First-principles data

Q: What does HSE06-D3(BJ)//r2SCAN+rVV10 give for the reaction La(NMe3)* + 3 Cl* → La vacancy + LaCl3(NMe3)(g) at a top La atom (originally bonded to 8 Cl) on LaCl₃(101̄0) (1.96 nm² surface cell) (remark: not checked against measurements)?
A: The energy cost of releasing the etch product from the surface into the gas phase is 4.64 eV.

Q: What does HSE06-D3(BJ)//r2SCAN+rVV10 give for the reaction Pd(hfac)2* → Pd vacancy + Pd(hfac)2(g) at a top Pd atom (originally bonded to 4 Cl) on α-PdCl2(110) (1.55 nm² cell) (remark: not checked against measurements; a state may be metastable)?
A: The energy cost of releasing the etch product from the surface into the gas phase is 1.96 eV.